Calculated properties

yttrium indate (Cm) / r2SCAN+D3(BJ)-ATM (remark: doubtful: it includes the strain energy of another functional's geometry) / Y2O3–In2O3 mixing energy (C2/m endmembers as reference) 15.50 meV/atom
YIn5O9 (Cm) / LDA (remark: doubtful: it includes the strain energy of another functional's geometry) / Y2O3–In2O3 mixing energy (C2/m endmembers as reference) 0.527 meV/atom
Y4In2O9 (Cm) / HSE06 (remark: doubtful: it includes the strain energy of another functional's geometry) / Y2O3–In2O3 mixing energy (C2/m endmembers as reference) 33.73 meV/atom